Calculated properties

Formula & Symmetry & Theory & Lowest optical phonon at the zone centre (negative if imaginary) [cm⁻¹] \\
\hline
BeHgZn2S4 & R3m & PBEsol & 27.64 \\
HfTi2Cu & P4/mmm & PET-OMat-S (machine-learned potential) & 107.9 \\
NaInAs & C2/m & MACE-MPA-0 (machine-learned potential) & 63.24 \\
FeIrPdGa & F-43m & PBEsol & 102.0 \\
La3AgN3 & P4/mmm & PBEsol & 88.75 \\
PrSeCl & P4/nmm & PBEsol & 68.23 \\
FePt2Ag & P4/mmm & PET-OMat-S (machine-learned potential) & 75.21 \\
copper(II) hexafluorotitanate & I4/m & PBEsol & -26.19 \\